{"formula": "(11-20) surface of α-AlF3", "case": "reaction Al* + 3 F* + 3 H(Me2amd)(g) → Al vacancy + Al(Me2amd)3(g) + 3 HF(g) (Me2amd = N,N'-dimethylacetamidinate) at a top Al atom (originally bonded to 5 F), 1.39 nm² supercell", "xc": "r²SCAN+rVV10", "remark": "this method missed its lab check on which materials etch", "overall reaction energy per atom removed [eV]": 5.22}
{"formula": "AgCl (100)", "case": "reaction Ag* + Cl* + H(Me2amd)(g) → Ag vacancy + Ag(Me2amd)(g) + HCl(g) (Me2amd = N,N'-dimethylacetamidinate) at a top Ag atom (originally bonded to 4 Cl), 1.81 nm² supercell", "xc": "HSE06-D3(BJ)//r²SCAN+rVV10", "remark": "r2SCAN+rVV10 missed its lab check on which materials etch; the whole slab distorted, so it may not be the real surface", "overall reaction energy per atom removed [eV]": 4.05}
{"formula": "(110) surface of α-PdCl2", "case": "reaction Pd* + 2 Cl* + CH3OH(g) → Pd vacancy + PdCl(OCH3)(g) + HCl(g) at a top Pd atom (originally bonded to 4 Cl), 1.55 nm² supercell", "xc": "RPBE//r²SCAN+rVV10", "remark": "r2SCAN+rVV10 missed its lab check on which materials etch", "overall reaction energy per atom removed [eV]": 2.82}
{"formula": "bulk ZrO2", "sg": "P21/c", "case": "etch reaction ZrO2(s) + 4 CF3COOH(g) → Zr(CF3COO)4(g) + 2 H2O(g)", "xc": "HSE06-D3(BJ)//r²SCAN+rVV10", "remark": "only r2SCAN+rVV10 has a lab check's verdict", "overall reaction energy per atom removed [eV]": 1.06}
{"formula": "HfF4 (-111)", "case": "reaction Hf* + 4 F* + Al(CH3)3(g) → Hf vacancy + HfF3(CH3)(g) + AlF(CH3)2(g) at a top Hf atom (originally bonded to 6 F), 1.78 nm² supercell", "xc": "r²SCAN+rVV10", "remark": "this method missed its lab check on which materials etch", "overall reaction energy per atom removed [eV]": 3.07}
{"formula": "bulk solid SnF4", "sg": "I4/mmm", "case": "etch reaction SnF4(s) + 2 CH3OH(g) → SnF2(OCH3)2(g) + 2 HF(g)", "xc": "HSE06-D3(BJ)//r²SCAN+rVV10", "remark": "only r2SCAN+rVV10 has a lab check's verdict", "overall reaction energy per atom removed [eV]": 2.18}
{"formula": "bare NiO(100)", "case": "reaction Ni* + 2 HCl(g) + CO(g) → Ni vacancy holding 2 H + NiCl2(CO)(g) at a top Ni atom (originally bonded to 5 O), 1.38 nm² cell", "xc": "HSE06-D3(BJ)//r²SCAN+rVV10", "remark": "not checked against measurements; another spin state is close in energy", "overall reaction energy per atom removed [eV]": 0.15}
{"formula": "CoCl2(10-14) plus one CoCl2 unit", "case": "reaction Co* + 2 Cl* + H(Me2amd)(g) → CoCl(Me2amd)(g) + HCl(g) (Me2amd = N,N'-dimethylacetamidinate) at the added Co atom (originally bonded to 4 Cl), 1.49 nm² supercell", "xc": "rev-vdW-DF2//r²SCAN+rVV10", "remark": "r2SCAN+rVV10 missed its lab check on which materials etch", "overall reaction energy per atom removed [eV]": 1.34}
{"formula": "HfF4 (100)", "case": "reaction Hf* + 4 F* + 2 NH3(g) → Hf vacancy + HfF2(NH2)2(g) + 2 HF(g) at a top Hf atom (originally bonded to 6 F), 1.52 nm² supercell", "xc": "RPBE//r²SCAN+rVV10", "remark": "r2SCAN+rVV10 missed its lab check on which materials etch", "overall reaction energy per atom removed [eV]": 3.21}
{"formula": "ZnF2 (110)", "case": "reaction Zn* + 2 F* + Htfac(g) → Zn vacancy + ZnF(tfac)(g) + HF(g) (tfac = trifluoroacetylacetonate) at a top Zn atom (originally bonded to 5 F), 1.65 nm² supercell", "xc": "rev-vdW-DF2//r²SCAN+rVV10", "remark": "r2SCAN+rVV10 missed its lab check on which materials etch", "overall reaction energy per atom removed [eV]": 2.76}
{"formula": "BaF2 (111)", "case": "reaction Ba* + 2 F* + H(Me2amd)(g) → Ba vacancy + BaF(Me2amd)(g) + HF(g) (Me2amd = N,N'-dimethylacetamidinate) at a top Ba atom (originally bonded to 7 F), 1.48 nm² supercell", "xc": "HSE06-D3(BJ)//r²SCAN+rVV10", "remark": "r2SCAN+rVV10 missed its lab check on which materials etch", "overall reaction energy per atom removed [eV]": 6.44}
{"formula": "5-coordinated surface site of GaF3 (01-12)", "case": "reaction Ga* + 3 F* + 2 THF(g) → Ga vacancy + GaF3(THF)2(g) at a top Ga atom (originally bonded to 5 F), 2.01 nm² supercell", "xc": "rev-vdW-DF2//r²SCAN+rVV10", "remark": "not checked against measurements", "overall reaction energy per atom removed [eV]": 1.74}